Calculated properties

[HSE06] TaPt4 in I4/m: formation energy = -0.7 eV/atom
[MS2] ZrSiO4 in Pmn21 (remark: doubtful: it includes the strain energy of another functional's geometry): formation energy = -2.8 eV/atom; vs observed: ZrSiO4 (zircon, I41/amd): formation enthalpy -2023.8 kJ/mol (298 K)
[r2SCAN] Ba2CaTaO6 in C2/m (remark: doubtful: it includes the strain energy of another functional's geometry): formation energy = -3.1 eV/atom
[MACE-MPA-0 (machine-learned potential)] Hf2TaMoGe2 in Pmc21: formation energy = -0.6 eV/atom
[HSE06] Pb2Si4CGe5 in R3 (remark: doubtful: it includes the strain energy of another functional's geometry): formation energy = 0.4 eV/atom
[PET-OMat-S+D3(BJ) (machine-learned potential)] TiGeTe6 in C2/m: formation energy = -0.3 eV/atom
[HSE06] HfZrCN in P3m1 (remark: doubtful: it includes the strain energy of another functional's geometry): formation energy = -1.3 eV/atom
[LDA] ZrIrCu in Cmcm (remark: doubtful: it includes the strain energy of another functional's geometry): formation energy = -0.6 eV/atom
[PET-OMat-S (machine-learned potential)] GeBiGaTe4 in C2/m, 2D form, 1L (remark: doubtful: it includes the strain energy of another functional's geometry): formation energy = -0.1 eV/atom
[r2SCAN+SOC] Pd3Au3Ag3In5Sn in R3 (remark: doubtful: it includes the strain energy of another functional's geometry): formation energy = -0.2 eV/atom
[SG4] RbZnP in P-6m2 (remark: doubtful: it includes the strain energy of another functional's geometry): formation energy = -0.3 eV/atom
[r2SCAN] HfZrSi2 in P4/mmm: formation energy = -0.7 eV/atom
[SevenNet-l3i5 (machine-learned potential)] Ir2P3N in P21 (remark: doubtful: it relaxed to a cell whose proportions differ from the given one's by over 8%): formation energy = -0.3 eV/atom
[optB88-vdW] La2Ir2Al2Ga in C2/m: formation energy = -0.7 eV/atom
[r2SCAN] In3Ga2Te3Se2 in I4/mmm: formation energy = -0.4 eV/atom
[r2SCAN+rVV10] NaCrSe2 in R3m (remark: doubtful: it includes the strain energy of another functional's geometry): formation energy = -1.1 eV/atom